When S_i diffusion in corundum aluminum(III) oxide (R-3c, No. 167) (q = +2) is calculated with HSE06, the Em (3D) is 2.26 eV.
We ran r²SCAN on Br_i diffusion in gallium monoarsenide (q = +1) (remark: not checked against measurements) and found that its Em (3D) is 1.13 eV.
We ran r²SCAN on S_i diffusion in magnesium monoxide (q = 0) and found that its Em (3D) is 1.05 eV.
When Cl_i diffusion in zincblende zinc monosulfide (q = -1) is calculated with RPA+ on r2SCAN's orbitals (remark: this method missed its lab check), the Em (3D) is 0.39 eV.
When C_i diffusion in tetragonal strontium titanium trioxide (q = +4) is calculated with CCSD(T) embedded in RPA+ (remark: r2SCAN's value in the smaller cell, where this and the later corrections are taken, differs from the larger cell's by 0.23 eV; this method missed its lab check), the Em (3D) is 2.23 eV.
We ran r2SCAN on a learned potential's paths on Al_i diffusion in cubic titanium trialuminide (path: the easiest) and found that its E_mig is 0.11 eV.
When Cr_i diffusion in zincblende boron monoarsenide (q = +1, unpaired electrons: 5) is calculated with RPA+ on r2SCAN's orbitals (remark: this method missed its lab check), the Em (3D) is 1.69 eV.
We ran HSE06 on a learned potential's paths on O_i diffusion in rhombohedral La3YO6 (R-3, No. 148) (ion charge: -2, path: the easiest) and found that its E_mig is 1.16 eV.